An ordered monolayer of the amine C12H27N (R-NH2 → RNH2*, R = dodecyl) on pristine m-ZrO2(-111) (Γ = 2.25 molecules nm⁻², 1/cell) was studied in rev-vdW-DF2 (remark: this kind of calculation missed its lab check; such changes were mostly too negative), where its work function shift ΔΦ on coating (vacuum-level step, excluding band bending) equals -1.34 eV.

An ordered monolayer of the phosphonic acid C12H27O3P (R-PO(OH)2 → RPO3H* + ½ H2, R = dodecyl) on unfunctionalized TiN(100) (Γ = 3.2 molecules nm⁻², 2/cell) was studied in optB88-vdW on rev-vdW-DF2 geometries (remark: this kind of calculation missed its lab check; such changes were mostly too negative; noisy by about 0.05 eV), where its work function shift relative to the uncoated surface equals 0.36 eV.

An ordered monolayer of the carboxylic acid C12H24O2 (R-COOH → RCOO* + H*, R = undecyl, H* on a surface anion) on pristine m-HfO2(001) (Γ = 3.79 molecules nm⁻², 1/cell) was studied in optB88-vdW on rev-vdW-DF2 geometries (remark: this kind of calculation missed its lab check; such changes were mostly too negative; includes a rearrangement of the surface), where its work function shift ΔΦ on coating (vacuum-level step, excluding band bending) equals -1.75 eV.

An ordered monolayer of the phosphonic acid C12H27O3P (R-PO(OH)2 → RPO3* + H2, R = dodecyl) on clean Ta(110) single-crystal surface (Γ = 4.35 molecules nm⁻², 1/cell) was studied in BEEF-vdW on rev-vdW-DF2 geometries (remark: this kind of calculation missed its lab check; such changes were mostly too negative), where its work function shift relative to the uncoated surface equals -2.05 eV.

Within optB88-vdW on rev-vdW-DF2 geometries, an ordered monolayer of the sulfonic acid C18H38O3S (R-SO3H → RSO3* + H*, R = octadecyl, H* on a surface anion) on unfunctionalized Cu2O(111) (Γ = 4.84 molecules nm⁻², 3/cell) (remark: this kind of calculation missed its lab check; such changes were mostly too negative; a non-stoichiometric surface may be more stable; not every molecule is bonded to the surface; protons moved, so the layer isn't quite the equation's product; includes a rearrangement of the surface) is found to have a work function shift ΔΦ on coating (vacuum-level step, excluding band bending) of -1.44 eV.

An ordered monolayer of the carboxylic acid C13H23F3O2 (R-COOH → RCOO* + ½ H2, R = 12,12,12-trifluorododecyl) on bare Cu(111) (3.04 molecules per nm², 1 per cell) was studied in r2SCAN+rVV10 on rev-vdW-DF2 geometries (remark: this kind of calculation missed its lab check; such changes were mostly too negative), where its work function shift relative to the uncoated surface equals -0.29 eV.

Within BEEF-vdW on rev-vdW-DF2 geometries, an ordered monolayer of the thiol C6H6S (R-SH → RS* + H*, R = phenyl, H* on a surface anion) on bare α-Al2O3(0001) (2.56 molecules per nm², 1 per cell) (remark: this kind of calculation missed its lab check; such changes were mostly too negative) is found to have a work function shift ΔΦ on coating (vacuum-level step, excluding band bending) of -0.46 eV.

An ordered monolayer of the thiol C11H24OS (R-SH → RS* + ½ H2, R = 11-hydroxyundecyl) on bare Mo(110) (4.77 molecules per nm², 1 per cell) was studied in r2SCAN+rVV10 on rev-vdW-DF2 geometries (remark: this kind of calculation missed its lab check; such changes were mostly too negative), where its work function shift relative to the uncoated surface equals -2.84 eV.

An ordered monolayer of the thiol C12H26S (R-SH → RS* + ½ H2, R = dodecyl) on clean Ru(0001) single-crystal surface (Γ = 5.29 molecules nm⁻², 1/cell) was studied in BEEF-vdW on rev-vdW-DF2 geometries (remark: this kind of calculation missed its lab check; such changes were mostly too negative), where its work function shift relative to the uncoated surface equals -2.26 eV.

An ordered monolayer of the thiol C12H10S (R-SH → RS* + ½ H2, R = biphenyl-4-yl) on clean W(110) single-crystal surface (Γ = 4.72 molecules nm⁻², 2/cell) was studied in optB88-vdW on rev-vdW-DF2 geometries (remark: this kind of calculation missed its lab check; such changes were mostly too negative; noisy by about 0.05 eV), where its work function shift relative to the uncoated surface equals -1.89 eV.

Within BEEF-vdW on rev-vdW-DF2 geometries, an ordered monolayer of the amine C8H19N (R-NH2 → RNH2*, R = octyl) on bare Co(0001) (5.44 molecules per nm², 2 per cell) (remark: this kind of calculation missed its lab check; such changes were mostly too negative) is found to have a work function shift relative to the uncoated surface of -3.12 eV.

Within BEEF-vdW on rev-vdW-DF2 geometries, an ordered monolayer of the phosphonic acid C2H7O3P (R-PO(OH)2 → RPO3H* + H*, R = ethyl, H* on a surface anion) on pristine m-WO3(001) (Γ = 1.84 molecules nm⁻², 1/cell) (remark: this kind of calculation missed its lab check; such changes were mostly too negative; protons moved, so the layer isn't quite the equation's product) is found to have a work function shift ΔΦ on coating (vacuum-level step, excluding band bending) of -1.17 eV.